Calculated properties

crystal	space group	case	functional	result
rhombohedral Sc4C2Bi	R-3m	point defect W_Sc (site 2 of 2), dopant: W, 25%	DFT (r2SCAN)	lattice parameter a 3.360 angstrom; length of lattice vector c 37.36 angstrom; average bond length at the dopant site (3 nearest neighbors) 2.134 angstrom; change in average atomic volume -6.353 %
rhombohedral Y5Sc3As8	R-3m	-	DFT (r2SCAN)	lattice parameter a 8.068 angstrom; length of lattice vector c 19.74 angstrom
cubic CaAg4Sb	F-43m	-	DFT (r2SCAN)	lattice parameter a 7.959 angstrom; crystallographic density Dx 7.817 g/cc; mean NN distance 2.968 angstrom; average distance from Sb to its 16 nearest neighbors 3.337 angstrom
FePd3	P63/mmc	-	DFT (r2SCAN)	lattice parameter a 5.493 angstrom; length of lattice vector c 4.405 angstrom
monoclinic CsBe2I5	C2	-	DFT-PBEsol	lattice parameter a 11.96 angstrom; lattice parameter b 6.059 angstrom; length of lattice vector c 8.181 angstrom
Sc4Pt2Zn	R-3m	Ti substituting for Sc (11-fold site), 1 in 16	DFT (r2SCAN)	lattice parameter a 4.610 angstrom; length of lattice vector c 22.26 angstrom; average bond length at the dopant site (11 nearest neighbors) 2.977 angstrom; change in average atomic volume -0.774 %
orthorhombic ordered WS0.5Se1.5	Pmm2	-	r2SCAN+D3(BJ)	lattice parameter a 3.263 angstrom; lattice parameter b 12.95 angstrom; length of lattice vector c 5.651 angstrom
tetragonal TaMoN	P4/nmm	point defect Mn_Ta, 1 in every 8 substituted	DFT (r2SCAN)	lattice parameter a 3.083 angstrom; length of lattice vector c 7.774 angstrom; average bond length at the dopant site (5 nearest neighbors) 2.300 angstrom; change in average atomic volume -0.124 %
tetragonal zinc(II) bromide	P42/nmc	point defect Ga_Zn, 1 in every 8 substituted	r2SCAN+D3(BJ)	lattice parameter a 3.873 angstrom; length of lattice vector c 11.56 angstrom; average bond length at the dopant site (4 nearest neighbors) 2.583 angstrom; change in average atomic volume 2.066 %
rhombohedral KGdS2	R-3m	point defect N_S, dopant: N, 7.14%	DFT-PBEsol	lattice parameter a 3.999 angstrom; length of lattice vector c 21.77 angstrom; change in average atomic volume -1.842 %
monoclinic KInGe2O6	C2/c	-	DFT (r2SCAN)	lattice parameter a 10.35 angstrom; lattice parameter b 9.528 angstrom; length of lattice vector c 5.636 angstrom
orthorhombic Hf4Ir3Cu	Pmm2	point defect Mn_Cu, 1 in every 4 substituted	DFT (r2SCAN)	lattice parameter a 3.148 angstrom; lattice parameter b 4.413 angstrom; length of lattice vector c 10.13 angstrom; average bond length at the dopant site (11 nearest neighbors) 2.811 angstrom; change in average atomic volume -0.501 %
tetragonal germanium disulphide	I-42d	point defect Br_S, 1 in every 32 substituted	hybrid DFT (HSE06)	lattice parameter a 5.763 angstrom; length of lattice vector c 9.121 angstrom; average bond length at the dopant site (2 nearest neighbors) 2.497 angstrom; change in average atomic volume 2.289 %
monoclinic MgCd2Zn4S7	Cm	-	hybrid DFT (HSE06)	lattice parameter a 28.27 angstrom; lattice parameter b 3.938 angstrom; length of lattice vector c 5.592 angstrom
CaLa2CoO6	R-3	-	DFT (r2SCAN)	lattice parameter a 5.747 angstrom; length of lattice vector c 13.35 angstrom
monoclinic In3GaAl4As8	Pm	point defect Ge_As (site 6 of 8), 1 in every 16 substituted	DFT (r2SCAN)	lattice parameter a 8.262 angstrom; lattice parameter b 4.116 angstrom; length of lattice vector c 12.41 angstrom; average bond length at the dopant site (4 nearest neighbors) 2.468 angstrom; change in average atomic volume 0.351 %